First-principles data

When the (10-11) surface of hexagonal La2O3 (P-3m1) (8.9 Å film) is calculated with SevenNet-0 (machine-learned potential), the surface energy γ is 0.82 J m-2.

We ran PBE on the (100) surface of WP2 (C2/m) (11.2 Å film) and found that its density of states N(E) averaged over approximately EF ± 0.2 eV is 0.470 states/eV per atom.

When a (100) film of TaAs (about 9 Å thick, with Si for the outermost As) is calculated with RPBE, the work function φ is 4.21 eV.

We ran PBE on a (110)-oriented surface of ordered Hf1.5Ti0.5CN (P4mm, no. 99) (11.4 Å slab) and found that its work function φ is 3.01 eV.

When Hf_Ti in Al4WTi (Amm2, no. 38) (doped with 25% hafnium) is calculated with PBE, the unit-cell parameter a is 4.076 Å, the cell length b is 3.875 Å, the length of lattice vector c is 12.00 Å, the average nearest-neighbor distance at the 12-coordinate dopant site is 2.875 Å and the ΔV/V (per-atom volumes) is 1.559 %.

When a neutral Zr vacancy (site 2 of 2) in Zr2GeSiO8 (Cmm2) (24-atom cell, from the pure elements) is calculated with PBE+rVV10L (remark: doubtful: it includes the strain energy of another functional's geometry), the defect formation energy is 14.97 eV.

We ran LDA on a (010)-oriented surface of orthorhombic V2O5 (Pmmn, no. 59) (11.5 Å slab) (remark: doubtful: it includes the strain energy of another functional's geometry) and found that its surface energy γ is 0.97 J m-2.

We ran PBEsol on a (100)-oriented surface of Al3Cu2Ag (C2, no. 5) (9.1 Å slab) and found that its average nearest-neighbor distance is 2.600 Å, its geometric slab thickness excluding atomic radii is 7.250 Å and its closest atom–atom distance is 2.565 Å.

We ran PBE on a thin film exposing the (110) face of ZnTi (t ≈ 9 Å, outermost Zn atoms replaced with Al) and found that its density of states N(E) averaged over approximately EF ± 0.2 eV is 0.843 states/eV per atom, its spin polarisation near the Fermi level is -12.34 % and its highest spin moment of any atom is 0.413 μ_B.

We ran LDA on TaTiGe2Si2 (F222, no. 22) and found that its density of states N(E) averaged over approximately EF ± 0.2 eV is 0.299 states/eV per atom.

We ran PBE on FeVB2 (Amm2, no. 38) and found that its Poisson's ratio (Voigt–Reuss–Hill average) is 0.210, its polycrystalline longitudinal elastic wave velocity vl is 9.156 km/s, its S-wave velocity of the polycrystalline material is 5.550 km/s and its θD from elastic constants is 890.7 K.

We ran PBEsol on the (100) surface of GeSc2Te4 (I-4m2) (5.9 Å film) and found that its IP is 5.08 eV.

We ran optB86b-vdW on a (110)-oriented surface of B2 AlNi (12.3 Å slab) and found that its density of states N(E) averaged over approximately EF ± 0.2 eV is 0.489 states/eV per atom.

We ran PBE on H_i^{0} in Sc2YN3 (P-3m1, no. 164) (24-atom supercell, elemental reference states) (remark: doubtful: it includes the strain energy of another functional's geometry) and found that its defect formation energy is 0.75 eV.

We ran TPSS on a (100)-oriented surface of tetragonal ZrO2 (5.4 Å slab) (remark: doubtful: it includes the strain energy of another functional's geometry) and found that its surface energy γ is 1.62 J m-2. When ZrO2 (tetragonal, P42/nmc) is measured, the mean surface energy is 0.9 J/m² (nanostructure, surface enthalpy, nanocrystalline samples, area from XRD crystallite size, oxide melt solution calorimetry).

We ran PBEsol on a (11-20)-oriented surface of Al6Cu2NiCo (P3m1, no. 156) (8.1 Å slab) and found that its surface energy γ is 1.71 J m-2.

When an isolated sheet of 3R-TaS2 (3-layer) is calculated with PBE+D3(BJ), the density of states N(E) averaged over approximately EF ± 0.2 eV is 0.731 states/eV per atom.

We ran LDA on Ti3SiO8 (P-4m2, no. 115) and found that its ΔE_mix vs. I-42d SiO2 and I-42d TiO2 is 6.991 meV/atom.

When Al3Pt2 (P-3m1, no. 164) is calculated with r2SCAN, the density of states N(E) averaged over approximately EF ± 0.4 eV is 0.176 states/eV per atom.

We ran PBE on Se substituting for S (site 2 of 3) in Cu3BiS3 (P212121) (1 in 12) and found that its substitution energy E_sub is 0.14 eV.

We ran PET-OMAD-S (machine-learned potential) on TlCu2Se2 (I4/mmm, no. 139) and found that its volume is 20.1 A^3/atom.

We ran PBEsol+D3(BJ) on PbMg2O4 (Fd-3m, no. 227) and found that its harmonic average of the effective mass of holes over crystal directions is 1.555 m_e.

We ran PBE+D3(BJ) on Se5S (C2) (remark: doubtful: the cell and its end members may not have kept one structure) and found that its alloy formation energy referenced to the P3121 phases of selenium and sulfur is 16.35 meV/atom.

When Al_Si (site 1 of 2) in ordered Ba0.5Sr0.5Si2 (P2/m, no. 10) (substitution level 1/16) is calculated with PBEsol, the substitution energy E_sub is 0.13 eV.